Computed values

With DFT (r2SCAN), we obtain for SnTi$_3$N in Pm$\bar{3}$m a ratio of the second-largest to the largest principal plasma energy of 1, an α$_{sol}$ (flat surface) of 47 %, a T$_{vis}$ (daylight, 200 nm thick film) of 0.00 %, a negative of the ratio of the real to the imaginary part of the permittivity at 555 nm of 0.19, a reflectance at 555 nm of 58 % and a variation of reflectance R with polarisation at 555 nm of 0 points. With r2SCAN+rVV10, we obtain for Mg6AgIn3 in P21/m a ratio of the second-largest to the largest principal plasma energy of 0.89, an α$_{sol}$ (flat surface) of 15 %, a T$_{vis}$ (daylight, 10 nm thick film) of 17 %, a negative of the ratio of the real to the imaginary part of the permittivity at 633 nm of 1.52, a reflectance at 633 nm of 84 % and a variation of reflectance R with polarisation at 633 nm of 7 points. With DFT (r2SCAN), we obtain for orthorhombic Cu$_3$Ge a ratio of the second-largest to the largest principal plasma energy of 0.91, an α$_{sol}$ (flat surface) of 32 %, a T$_{vis}$ (daylight, 10 nm thick film) of 24 %, a negative of the ratio of the real to the imaginary part of the permittivity at 633 nm of 0.06, a reflectance at 633 nm of 50 % and a variation of reflectance R with polarisation at 633 nm of 16 points. Calculations on W$_5$Nb in Cmmm with DFT (r2SCAN) yield a ratio of the second-largest to the largest principal plasma energy of 0.99, an α$_{sol}$ (flat surface) of 37 %, a T$_{vis}$ (daylight, 10 nm thick film) of 19 %, a negative of the ratio of the real to the imaginary part of the permittivity at 633 nm of 0.04, a reflectance at 633 nm of 58 % and a variation of reflectance R with polarisation at 633 nm of 1 points. With r2SCAN+rVV10, we obtain for NiCu6Zn12 in R-3 a ratio of the second-largest to the largest principal plasma energy of 1, an α$_{sol}$ (flat surface) of 29 %, a T$_{vis}$ (daylight, 10 nm thick film) of 16 %, a negative of the ratio of the real to the imaginary part of the permittivity at 1064 nm of 0.58, a reflectance at 1064 nm of 75 % and a variation of reflectance R with polarisation at 1064 nm of 6 points. Calculations on 1T-PdS2 in P-3m1 with DFT (r2SCAN) yield a ratio of the second-largest to the largest principal plasma energy of 1, an α$_{sol}$ (flat surface) of 37 %, a T$_{vis}$ (daylight, 10 nm thick film) of 15 %, a negative of the ratio of the real to the imaginary part of the permittivity at 633 nm of 0.06, a reflectance at 633 nm of 61 % and a variation of reflectance R with polarisation at 633 nm of 9 points. With DFT (r2SCAN), we obtain for Al$_5$Ta in P4/nmm a ratio of the second-largest to the largest principal plasma energy of 1, an α$_{sol}$ (flat surface) of 37 %, a T$_{vis}$ (daylight, 10 nm thick film) of 11 %, a negative of the ratio of the real to the imaginary part of the permittivity at 633 nm of 0.00, a reflectance at 633 nm of 62 % and a variation of reflectance R with polarisation at 633 nm of 3 points. Calculations on gamma-Ni with DFT (r2SCAN) yield a ratio of the second-largest to the largest principal plasma energy of 1, an α$_{sol}$ (flat surface) of 26 %, a T$_{vis}$ (daylight, 10 nm thick film) of 16.6 %, a negative of the ratio of the real to the imaginary part of the permittivity at 555 nm of 0.52, a reflectance at 555 nm of 68 % and a variation of reflectance R with polarisation at 555 nm of 0 points. Calculations on Al$_{13}$Pd$_2$ in I4/m with DFT (r2SCAN) yield a ratio of the second-largest to the largest principal plasma energy of 0.96, an α$_{sol}$ (flat surface) of 18 %, a T$_{vis}$ (daylight, 10 nm thick film) of 11 %, a negative of the ratio of the real to the imaginary part of the permittivity at 633 nm of 1.10, a reflectance at 633 nm of 81 % and a variation of reflectance R with polarisation at 633 nm of 2 points. With DFT (r2SCAN), we obtain for MgLa$_3$O in Pm$\bar{3}$m a ratio of the second-largest to the largest principal plasma energy of 1, an α$_{sol}$ (flat surface) of 38 %, a T$_{vis}$ (daylight, 200 nm thick film) of 0.00 %, a negative of the ratio of the real to the imaginary part of the permittivity at 555 nm of 0.81, a reflectance at 555 nm of 67 % and a variation of reflectance R with polarisation at 555 nm of 0 points. Calculations on NiW$_2$P$_3$ in C2/m with DFT (r2SCAN) yield a ratio of the second-largest to the largest principal plasma energy of 0.78, an α$_{sol}$ (flat surface) of 46 %, a T$_{vis}$ (daylight, 200 nm thick film) of 0.00 %, a negative of the ratio of the real to the imaginary part of the permittivity at 555 nm of 0.00, a reflectance at 555 nm of 51 % and a variation of reflectance R with polarisation at 555 nm of 2 points. Calculations on AlV$_2$B$_6$ in P6/mmm with DFT (r2SCAN) yield a ratio of the second-largest to the largest principal plasma energy of 1, an α$_{sol}$ (flat surface) of 44 %, a T$_{vis}$ (daylight, 10 nm thick film) of 22 %, a negative of the ratio of the real to the imaginary part of the permittivity at 800 nm of 0.00, a reflectance at 800 nm of 56 % and a variation of reflectance R with polarisation at 800 nm of 5 points.